First-principles data

DFT-PBEsol predicts that the (100) surface of TiMo2RuN2 (Imm2) (8.3 Å film) has a D(E) averaged from about 0.2 eV below to about 0.2 eV above E$_F$ of 0.585 states/eV per atom. PW91 gives B20 NiSi (P213) a D(E) averaged from about 0.2 eV below to about 0.2 eV above E$_F$ of 0.346 states/eV per atom. WC predicts that a (010) film of NiCu2 (about 11 Å thick, with Al for the outermost Cu) has a D(E) averaged from about 0.2 eV below to about 0.2 eV above E$_F$ of 0.550 states/eV per atom. DFT (r2SCAN) gives a (11$\bar{2}$0)-oriented surface of lithium osmium oxide (LiOsO$_3$) (R$\bar{3}$c) (5.1 Å thick layer) a D(E) averaged from about 0.2 eV below to about 0.2 eV above E$_F$ of 0.578 states/eV per atom. DFT-PBE predicts that GaAl5 (C2/m) has a D(E) averaged from about 0.2 eV below to about 0.2 eV above E$_F$ of 0.404 states/eV per atom. DFT (r2SCAN) predicts that the (010) surface of PbSi2Ge3 (Imm2) (18.3 Å film) has a D(E) averaged from about 0.2 eV below to about 0.2 eV above E$_F$ of 0.151 states/eV per atom. DFT-PBE predicts that the γ-CuTi(100) surface (P4/nmm) (4.7 Å thick layer) has a D(E) averaged from about 0.2 eV below to about 0.2 eV above E$_F$ of 1.163 states/eV per atom. DFT-PBEsol predicts that a (101) surface slab of intermetallic Th$_2$Al (thickness ≈ 9 Å, In substituted for the outermost Al) has a D(E) averaged from about 0.2 eV below to about 0.2 eV above E$_F$ of 1.189 states/eV per atom. DFT (r2SCAN) gives titanium chromium nitride (TiCrN$_2$) (P4/mmm) a D(E) averaged from about 0.2 eV below to about 0.2 eV above E$_F$ of 0.309 states/eV per atom, a mean Fermi velocity ⟨v$_F$⟩ of 5.968 10⁵ m/s, a spin polarisation near the Fermi level of -17.04 % and a largest local magnetic moment (spin contribution) of 2.678 μ_B. LDA (VWN) gives the intermetallic Ru$_2$FePb(110) surface (Fm$\bar{3}$m) (11.0 Å thick layer) a D(E) averaged from about 0.2 eV below to about 0.2 eV above E$_F$ of 1.117 states/eV per atom, a spin polarisation near the Fermi level of 24.55 % and a largest local magnetic moment (spin contribution) of 3.103 μ_B. revPBE predicts that a sheet of HfTe2 (P-3m1) (3 layers) has a D(E) averaged from about 0.2 eV below to about 0.2 eV above E$_F$ of 0.274 states/eV per atom. DFT (r2SCAN) predicts that the ordered Ta$_{0.25}$Nb$_{0.75}$C(11$\bar{2}$0) surface (R$\bar{3}$m) (7.9 Å thick layer) has a D(E) averaged from about 0.2 eV below to about 0.2 eV above E$_F$ of 0.475 states/eV per atom. AM05 gives BaZn2P2 (I4/mmm) a D(E) averaged from about 0.2 eV below to about 0.2 eV above E$_F$ of 0.040 states/eV per atom. revPBE gives NbTaAsP (Imm2) a D(E) averaged from about 0.2 eV below to about 0.2 eV above E$_F$ of 0.172 states/eV per atom. DFT-PBE predicts that a (001) surface slab of titanium carbide (TiC) (thickness ≈ 11 Å, Nb substituted for the outermost Ti) has a D(E) averaged from about 0.2 eV below to about 0.2 eV above E$_F$ of 0.226 states/eV per atom. DFT (LDA) predicts that a (110) surface slab of In (slab thickness of about 13 Å) has a D(E) averaged from about 0.2 eV below to about 0.2 eV above E$_F$ of 0.575 states/eV per atom. BLYP gives the intermetallic NbW(010) surface (Cmmm) (4.6 Å thick layer) a D(E) averaged from about 0.2 eV below to about 0.2 eV above E$_F$ of 1.225 states/eV per atom. DFT-PBE predicts that the intermetallic ScAu$_3$(0001) surface (P6$_3$/mmc) (9.6 Å thick layer) (remark: doubtful) has a D(E) averaged from about 0.2 eV below to about 0.2 eV above E$_F$ of 0.677 states/eV per atom. DFT-PBEsol gives the (100) surface of CoNiSi4 (C2/m) (6.2 Å film) (remark: doubtful: the k-mesh, or the interpolation on it, may be too coarse) a D(E) averaged from about 0.2 eV below to about 0.2 eV above E$_F$ of 0.227 states/eV per atom. DFT-PBEsol predicts that calcium germanide (CaGe$_2$) (P6$_3$mc) has a D(E) averaged from about 0.2 eV below to about 0.2 eV above E$_F$ of 0.121 states/eV per atom. DFT-PBEsol gives a (111) surface slab of intermetallic MnNi$_3$ (thickness ≈ 8 Å, Pt substituted for the outermost Ni) a D(E) averaged from about 0.2 eV below to about 0.2 eV above E$_F$ of 2.169 states/eV per atom. rev-vdW-DF2 predicts that a sheet of MnNiTe2 (R3m) (4 layers) has a D(E) averaged from about 0.2 eV below to about 0.2 eV above E$_F$ of 0.489 states/eV per atom, a spin polarisation near the Fermi level of 34.28 % and a largest local magnetic moment (spin contribution) of 3.287 μ_B. DFT (r2SCAN) predicts that the γ-CuTi-type AgZr(001) surface (6.5 Å thick layer) has a D(E) averaged from about 0.2 eV below to about 0.2 eV above E$_F$ of 1.983 states/eV per atom. DFT-PBEsol gives the intermetallic TiCo(110) surface (Pm$\bar{3}$m) (10.4 Å thick layer) (remark: doubtful) a D(E) averaged from about 0.2 eV below to about 0.2 eV above E$_F$ of 0.900 states/eV per atom and a largest local magnetic moment (spin contribution) of 0.014 μ_B.